r2SCAN+rVV10 gives tetragonal Ag5Te3 in I4/mcm, #140 a small-sphere absorption in water over the 400–700 nm range of 9.5 μm²/μm³ and a small-sphere absorption in water over the 700–1350 nm range of 4.9 μm²/μm³.
DFT-r2SCAN gives rhombohedral Ca3Au4In in R-3m, #166 a small-sphere absorption in water over the 400–700 nm range of 26 μm²/μm³ and a small-sphere absorption in water over the 700–1350 nm range of 3.9 μm²/μm³.
DFT-r2SCAN gives orthorhombic Sr4Pd3Si in Pmm2, #25 a small-sphere absorption in water over the 400–700 nm range of 25 μm²/μm³ and a small-sphere absorption in water over the 700–1350 nm range of 7.7 μm²/μm³.
r2SCAN+rVV10 gives AgSn3Se4 in Cmmm a small-sphere absorption in water over the 400–700 nm range of 11 μm²/μm³ and a small-sphere absorption in water over the 700–1350 nm range of 4.5 μm²/μm³.
DFT-r2SCAN gives orthorhombic SrPdScSe3 in Cmcm, #63 a small-sphere absorption in water over the 400–700 nm range of 12 μm²/μm³ and a small-sphere absorption in water over the 700–1350 nm range of 7.1 μm²/μm³.
DFT-r2SCAN predicts that SrPdCd2 in Cmcm has a small-sphere absorption in water over the 400–700 nm range of 28 μm²/μm³ and a small-sphere absorption in water over the 700–1350 nm range of 4.4 μm²/μm³.
DFT-r2SCAN predicts that cubic ZrIrPdGa in F-43m, #216 has a small-sphere absorption in water over the 400–700 nm range of 12 μm²/μm³ and a small-sphere absorption in water over the 700–1350 nm range of 8.3 μm²/μm³.
DFT-r2SCAN gives PdAgZn2 in P4/mmm a small-sphere absorption in water over the 400–700 nm range of 41 μm²/μm³ and a small-sphere absorption in water over the 700–1350 nm range of 0.80 μm²/μm³.
DFT-r2SCAN gives tetragonal Fe4Rh5Au in P4/mmm, #123 a small-sphere absorption in water over the 400–700 nm range of 10 μm²/μm³ and a small-sphere absorption in water over the 700–1350 nm range of 3.8 μm²/μm³.
DFT-r2SCAN gives orthorhombic Pa3Ni4Si4 in Immm, #71 a small-sphere absorption in water over the 400–700 nm range of 14 μm²/μm³ and a small-sphere absorption in water over the 700–1350 nm range of 4.5 μm²/μm³.
DFT-r2SCAN gives ScNiRhAu in Pmmm a small-sphere absorption in water over the 400–700 nm range of 9.1 μm²/μm³ and a small-sphere absorption in water over the 700–1350 nm range of 3.4 μm²/μm³.
DFT-r2SCAN gives tetragonal HfZr3Pt2 in P4mm, #99 a small-sphere absorption in water over the 400–700 nm range of 14 μm²/μm³ and a small-sphere absorption in water over the 700–1350 nm range of 4.3 μm²/μm³.
DFT-r2SCAN predicts that orthorhombic LaNi2Ga in Pmma, #51 has a small-sphere absorption in water over the 400–700 nm range of 18 μm²/μm³ and a small-sphere absorption in water over the 700–1350 nm range of 5.3 μm²/μm³.
DFT-r2SCAN gives TaW5 in Cmmm a small-sphere absorption in water over the 400–700 nm range of 11 μm²/μm³ and a small-sphere absorption in water over the 700–1350 nm range of 4.4 μm²/μm³.
DFT-r2SCAN predicts that orthorhombic Hf3Nb2B6 in Cmmm, #65 has a small-sphere absorption in water over the 400–700 nm range of 13 μm²/μm³ and a small-sphere absorption in water over the 700–1350 nm range of 6.0 μm²/μm³.
DFT-r2SCAN gives Ti5NbCo4 in P4/mmm a small-sphere absorption in water over the 400–700 nm range of 9.4 μm²/μm³ and a small-sphere absorption in water over the 700–1350 nm range of 5.4 μm²/μm³.